DFT results

Within r²SCAN+rVV10 shifted to the HSE06 gap, indium(III) telluride (In2Te3) (Cm, #8) is found to have a direct absorption coefficient at 589 nm of 44 per μm. Within r²SCAN + spin-orbit coupling, BiCrTeO6 (P-31c, #163) is found to have an orbital moment of Cr with magnetisation in the [−0.02 0 1] direction of -0.031 Bohr magnetons. BaTb2ZnO5 (Pnma, #62) was studied in r²SCAN, where its electron polaron mass equals 1.8 m_e and its polaronic hole mass equals 2.7 m_e. Within r²SCAN, HfRuPt2 (P4/mmm, #123) is found to have an electric field gradient V_zz at Hf of 1.47 ×10²¹ V/m², a Hf quadrupolar coupling constant C_Q (absolute value) of 119 MHz, a highest ν_NQR(Hf) of 25.6 MHz and an electric field gradient V_zz at Ru of -3.16 ×10²¹ V/m².